First-principles data

Formula, Space group, System, Method, Remark, Result, lab value
trigonal Hg₂CdTe₃, No. 156, -, r²SCAN, -, a-axis length 4.648 Å; c-axis lattice parameter 22.75 Å, -
Cs2NaLi3As2, Pm, "Sr substituting for Na, 1 in 4", r²SCAN, -, a-axis length 7.147 Å; b-axis lattice constant 4.611 Å; c-axis lattice parameter 7.441 Å; average distance from the impurity site to the 6 nearest atoms 3.078 Å; relative change in mean atomic volume 6.446 %, -
monoclinic AsP, No. 12, -, rVV10, -, a-axis length 8.074 Å; b-axis lattice constant 3.623 Å; c-axis lattice parameter 6.265 Å; D_calc 3.967 g cm⁻³; mean NN distance 2.359 Å; angle β between the conventional lattice vectors a and c 104.7 °, -
hexagonal Ga₃Zn₂Ca, No. 191, "Al-on-Zn substitution, substituted fraction x = 1/12", r²SCAN, -, a-axis length 5.599 Å; c-axis lattice parameter 4.135 Å; average distance from the impurity site to the 6 nearest atoms 2.640 Å; relative change in mean atomic volume 0.534 %, -
rhombohedral IrRhB₂O₆, No. 148, "Pt-on-Ir substitution, substituted fraction x = 1/4", r²SCAN, -, a-axis length 4.676 Å; c-axis lattice parameter 14.58 Å; average distance from the impurity site to the 6 nearest atoms 2.086 Å; relative change in mean atomic volume 0.942 %, -
tetragonal Mn₂SrBaO₅, No. 123, -, r²SCAN, not the ground state, a-axis length 3.911 Å; c-axis lattice parameter 7.798 Å, -
InTi₂N MAX phase, -, -, GGA-PBEsol, -, a-axis length 3.052 Å; c-axis lattice parameter 13.89 Å, "a = 3.07, c = 13.97 Å (hexagonal)"
monoclinic BiLaO₄, No. 15, -, HSE, -, a-axis length 7.422 Å; b-axis lattice constant 11.58 Å; c-axis lattice parameter 5.308 Å; D_calc 7.749 g cm⁻³; mean NN distance 2.101 Å; angle β between the conventional lattice vectors a and c 129.3 °, -